DFT-PBEsol predicts that cubic EuTiO3 ((110) plane strained biaxially by +2.4%) has a density of 6.845 g/cm³, a mean distance to the nearest neighbour of 2.104 Å, a shortest distance from Ti to its first shell of neighbours of 1.946 Å, a longest distance from Ti to its first shell of neighbours of 1.986 Å and a strain normal to the (110) plane of -1.751 %. Experimentally, unstrained EuTiO3 (perovskite type, Pm-3m) has a density of 6.952 g/cm³ (X-ray cell volume). DFT-PBEsol predicts that Fe2CoPd (Pmmm) has a density of 9.528 g/cm³, a mean distance to the nearest neighbour of 2.486 Å, a lattice constant a of 2.666 Å, a lattice constant b of 3.395 Å, a lattice constant c of 5.334 Å and a mean distance from the Pd site to its 8 nearest neighbours of 2.600 Å.